DFT results

At the DFT-r2SCAN level, O-site Si in tetragonal BaTiO3 (substitutional site 1b, coordination number 2 with Ti ligands, mean bond length at the site 2.05 Å) (remark: the perfect host is probably unstable at 0 K) shows a Bader charge of the Si atom (defect charge +4) of 2.51 e and a Bader charge of the Si atom (defect charge +2) of 1.11 e.
According to r2SCAN+rVV10, free-standing monolayer 1H-MoS2 with a 21.8°, Mo-Mo-bonded 5-7 tilt boundary and one adsorbed Li atom (transition-state structure for through-plane migration across the sheet) has a deformation energy of the sheet of 0.51 eV.
According to r2SCAN+rVV10, wurtzite GaN:Sc with 16.7% cation substitution and Sc columns running along the c axis (supercell of Ga40Sc8N48, σij = 0 for all components) has a density of 5.618 g/cm³, an effective polar phonon frequency (perpendicular to c) of 548 cm-1 and an effective polar phonon frequency (along c) of 502 cm-1.
According to B2GP-PLYP-D3(BJ)//ωB97X-D3(BJ), the polar dissociation of an isolated OF2 molecule to OF⁺ and F⁻ by electron impact (remark: not checked against measurements) has a thermochemical threshold energy at 0 K of 10.80 eV.
According to PBE0-D3(BJ)//ωB97X-D3(BJ), the gas-phase dissociative electron attachment e⁻ + Ge(CH2SiMe3)Cl3 → Ge(CH2SiMe3)Cl2 + Cl⁻ (remark: not checked against measurements) has a thermochemical threshold energy at 0 K of 0.41 eV.
At the r2SCAN ΔSCF on r2SCAN+rVV10 geometries level, a C atom (in C2H4O; bonded to H, O and C, and to C of the surface) of reacted MeCHO (turned into C3H7O (with CH3 from the slab, on Si)) on amorphous SiO2 surface at a coverage of 4.1 Si-CH3 groups per nm² (adsorbate coverage of 0.69 per nm²) (remark: not checked against measurements; one small patch, and a learned potential made the glass; other products may be lower) shows a core-level C 1s binding-energy shift (relative to C bonded to H, O and C in gaseous MeCHO) of -2.81 eV, an initial-state part of the C 1s shift (relative to C bonded to H, O and C in gaseous MeCHO) of -1.19 eV and a final-state (screening) part of the C 1s shift (relative to C bonded to H, O and C in gaseous MeCHO) of -1.62 eV.
At the r2SCAN+rVV10 on rescaled rev-vdW-DF2 geometries level, B diffusion into the stepped Mo(321) surface (B coverage 1.8 atoms/nm², from the most stable surface site to the most stable subsurface site up to 2.15 Å deep) (remark: not checked against measurements) shows an overall barrier (without zero-point energy) of 2.31 eV.
At the r2SCAN+rVV10 level, polar o-Hf0.5Zr0.5O2 with 6.25% of the cations replaced by Gd and 1.56% of the O sites left vacant as compensation (εxx = εyy = +1% referred to the polar phase's (001) plane, this phase's own lowest-energy orientation, one SQS realization, Hf15Zr15Gd2O63) (remark: not checked against measurements) shows an energy relative to the polar Pca21 film of -5.4 meV per formula unit.
At the r2SCAN+rVV10//rev-vdW-DF2 level, the reaction Ti(CH3C(CH2)CH3)CpCl2* → TiCpCl2* + CH3C(CH2)CH3* on Al-terminated γ-TiAl(110) (remark: the same calculation in rev-vdW-DF2 missed its lab check; the energy of spin polarization is rev-vdW-DF2's; may be too high, as its change with spin is borrowed; no saddle, as the path falls straight to the products; the slab's lower magnetic state isn't used) shows an energy of the proposed path's top above the adsorbed reactant of 0.27 eV.
According to detailed balance with unit sticking on r2SCAN+rVV10//rev-vdW-DF2, tetragonal MoSi2(112) slab, Si-terminated, with adsorbed atomic Br (remark: the same calculation in rev-vdW-DF2 missed its lab check on binding energies) has a log10 of the desorption rate constant in s⁻¹ (200 °C) of -21.5, a log10 of the desorption rate constant in s⁻¹ (300 °C) of -15.3 and a log10 of the desorption rate constant in s⁻¹ (400 °C) of -11.0.
At the LC-ωPBE-D3(BJ)/SMD//B3LYP-D4 level, Si-O bond breaking by acid hydrolysis (H3O⁺, aqueous) in the Si(CH3)2F-OSiH3 cluster model of a low-dielectric-constant organosilicate (associative pathway, 3 additional explicit waters, etchant concentration 1 mol/L) (remark: this method missed its lab check; a structure keeps a stray imaginary mode; probably too high, as the hydronium must stay beside the bond) shows a Gibbs energy of the intermediate relative to the separated reactants (adduct, 25 °C) of 82.8 kJ/mol and a Gibbs energy of the second transition state relative to the separated reactants (Si-O breaks, 25 °C) of 84.1 kJ/mol.
According to HSE06 on r2SCAN+rVV10 geometries, boron-doped zinc blende AlN, 16.7 at.% on the cation sublattice (cell and ions relaxed to zero stress, single Al40B8N48 SQS cell) (remark: not checked against measurements) has an energy relative to the wurtzite phase of 44.5 meV per formula unit.
At the DFT-r2SCAN level, O bound to the Al vacancy in Al3Sc (space group Pm-3m, no. 221) (3 Al and 2 Sc around the oxygen atom) (remark: rough, from a coarse k-mesh) shows a relaxation volume of 3.0 Å³.
At the transition-state theory on rev-vdW-DF2//r2SCAN+rVV10 level, the reaction O-[C4H12NSi]* + Hf(NEtMe)4 → O-Hf(NEtMe)3* + [C4H12NSi]NEtMe (Hf(NEtMe)4 = tetrakis(ethylmethylamido)hafnium) at a full inhibitor layer of bis(dimethylamino)dimethylsilane (bound by SiMe2(NMe2)2 + H* → SiC4H12N* + C2H7N; 1.7 per nm²) on a-HfO2 with an OH site density of 6.7 sites/nm² (1.19 nm² periodic slab, gas held at 10 Pa) (remark: not checked against measurements; a higher saddle may lie on the way; from a constrained structure, not a true saddle; one patch of a glass that a learned potential made; other bonds change too; the true top may be higher; with estimated vibrations) shows a log10 of the rate constant of the reaction from the adsorbed state in s⁻¹ (250 °C) of -7.2.
According to RPBE on rescaled r2SCAN geometries, a self-supporting film (orientation (100), thickness 0.72 nm) of NiAl (space group Pm-3m, no. 221) (5 atomic layers thick, Al-terminated top and bottom, top side covered with 6.1 ordered H adatoms per nm²) (remark: not checked against measurements) has an adsorption energy per H atom (against ½ H2, negative if bound, without zero-point energy) of -0.40 eV.
According to r2SCAN on HSE06 geometries, a vacancy on the N sublattice in Si2N2O (space group Cmc21, no. 36) (charge 0, spin 1/2, about C1 symmetry, nucleus: O with 2 Si at 1.63 to 1.64 Å, 3.88 Å from the atom with the most spin) (remark: a lower, rearranged state exists; the state is in doubt; in a test radical the isotropic part was over 25% off the all-electron value) has an isotropic ¹⁷O hyperfine coupling a of -28.7 MHz and an axial ¹⁷O hyperfine coupling b (A∥ = a + 2b) of -2.28 MHz.